DFT results

complex of one oxygen vacancy and 2 hydrogen atoms near the a-Al2O3/a-InGaZn4O7 interface, 6.4 Å into the amorphous InGaZn4O7 from interface 1 by hybrid DFT (HSE06) (remark: one site in one model; a lower structure may be missing; the passivant doesn't stay bonded at the defect; includes a wider rearrangement of the stack; not checked against measurements) -> energy gained by binding 2 separate interstitial H atoms from 6.9 Å into a-InGaZn4O7 (positive if bound), E_F at the top of the a-InGaZn4O7 valence band -0.46 eV, binding energy (positive if bound) relative to 2 separate atoms of interstitial H 6.9 Å into the amorphous InGaZn4O7, Fermi level at mid-gap of amorphous InGaZn4O7 -0.46 eV
HfO2/nitrided SiO2/Si(001), O atom (bonded to 1 Si at 1.62 Å and 1 Hf at 1.97 Å with an angle of 129°; 1.0 Å into the amorphous HfO2 from the SiO2/HfO2 interface nearest the channel's lower face) in a stack by HSE06 ΔSCF (remark: atoms' shifts narrowly missed their lab check; one small model of the interface; includes this model's interface dipole) -> O 1s photoelectron peak shift in binding energy, zeroed at the mean line within the amorphous SiO2 film on the channel's upper side -0.74 eV
F/AlN(0001) at θ = 0.75 F per surface Al, Cl atom (bonded to Al of the surface) of reacted SiCl4 (split into Cl3Si (on F) and Cl (on Al)), coverage 1.00 per nm² by r2SCAN on r2SCAN+rVV10 geometries (remark: the slab has an unscreened polarization field; other products may be lower) -> Bader effective charge of chlorine in the ground state -0.81 e, atoms-in-molecules (AIM) charge on Cl with the core vacancy present and its charge counted -0.03 e, Bader electron gain ΔN of the adsorbate in response to core ionization (overestimates the transferred charge) 0.18
bare Ru(0001), reaction RuO4 → RuO3* + O* at a full inhibitor layer of ethanethiol (bound by EtSH → C2H5S* + ½ H2; 6.3 per nm²), less one molecule per cell,, 1.57 nm² cell by optB88-vdW//r2SCAN+rVV10 (remark: not checked against measurements; an unconfirmed saddle; the inhibitors move aside, over an unknown barrier) -> E_TS − E(separated reactants) -2.65 eV, transition-state destabilization by the inhibitor (positive if raised), inhibited minus uninhibited surface at their respective best sites 1.91 eV
the reaction MoO2Cl* → MoOCl* + O* on Si-terminated hexagonal MoSi2(10-11) by optB88-vdW//rev-vdW-DF2 (remark: this method puts whole depositions too far uphill) -> reaction energy with each species adsorbed separately -0.05 eV
wurtzite Al0.67Sc0.33N(0001) capacitor with short-circuited Al(111) electrodes, 8 cation planes thick, ordered alloy with zigzag chains of the rarer cation, fcc Al strained to fit the film, abrupt single-domain model, with 1 N removed and 1 O added for each outermost cation at its top interface, polarized away from the top interface, planes counted from the interface that the polarization points away from by r2SCAN+rVV10 (remark: not checked against measurements) -> out-of-plane polar shift between the cation and anion sublattices at cation layer 8 0.56 Å
amorphous SiO2 with 4.1 OH/nm², reaction O-H* + HfCp2Cl2 → O-Hf(C5H5)Cl2* + CpH (HfCp2Cl2 = dichlorobis(cyclopentadienyl)hafnium) at a full inhibitor layer of bis(dimethylamino)dimethylsilane (bound by SiMe2(NMe2)2 + H* → SiC4H12N* + C2H7N; 2.1 per nm²), 1.45 nm² cell, gas at 10 Pa by transition-state theory on r2SCAN+rVV10 (remark: not checked against measurements; one patch of a glass that a learned potential made; the slab has a lower form; with estimated vibrations) -> common logarithm of the net per-site reaction rate in s⁻¹ at 150 °C, competition from other reactions ignored -20.5, common logarithm of the net per-site reaction rate in s⁻¹ at 250 °C, competition from other reactions ignored -17.2, common logarithm of the net per-site reaction rate in s⁻¹ at 350 °C, competition from other reactions ignored -15.0
wz-AlN:Sr,Hf with 8.33% Sr and 8.33% Hf as percentages of all cation sites, stress-free, one quasi-random Al40Sr4Hf4N48 cell, single domain by DFT (r2SCAN) (remark: not checked against measurements) -> elastic stiffness constant C11 316 GPa, elastic stiffness constant C12 132 GPa, elastic stiffness constant C13 110 GPa, elastic stiffness constant C33 296 GPa, elastic stiffness constant C44 96 GPa